CoSi2 (Fm-3m), Cr on Si's site, rich limits set by the pure elements or spontaneous vacancies, ignoring other compounds | RPBE on r²SCAN geometries (remark: not checked against measurements) | dissolution energy of Cr from bulk Cr (Co-rich) -0.01 eV | dissolution energy of Cr from bulk Cr (Si-rich) 0.61 eV
amorphous oxide of Ga and Zn in the atomic ratio 1:2, O atom (neighbours Zn at 1.92 Å (which has 3 O), Zn at 1.95 Å (4 O), Zn at 1.97 Å (4 O), Zn at 2.10 Å (4 O); 2.84 Å from the defect) at an O vacancy holding one H (charge 0; as H on metal; the missing O was bonded to 4 Zn; nearest metals Zn at 1.5 Å, Zn at 1.6 Å, Zn at 1.8 Å, Zn at 2.4 Å and Zn at 3.5 Å) | HSE06 on r²SCAN geometries (remark: a learned potential made the glass; this form is never the stable one in HSE06) | s-orbital spin population in the atom's PAW sphere 0.005 electrons | p spin population ρp inside the atom's PAW sphere 0.053 electrons